Task: estimate the r²SCAN result for Ti4MoPd [P4/mmm].
Answer: width of hyperbolic range 0.00 eV and mean interband ε2 from 800 to 2500 nm 55